First-principles data

Formula  Case  Theory  Remark  E$_{int}$ at R = 0.45 Å [eV]  E$_{int}$ at R = 0.5 Å [eV]  E$_{int}$ at R = 0.6 Å [eV]  E$_{int}$ at R = 0.7 Å [eV]  E$_{int}$ at R = 0.8 Å [eV]  E$_{int}$ at R = 0.9 Å [eV]
an isolated pair of neutral Au and Hg atoms  lowest electronic state found, relative to the separate atoms  scalar-relativistic PBE0  not checked against measurements  8226.0  5713.4  2987.9  1682.2  988.8  602.1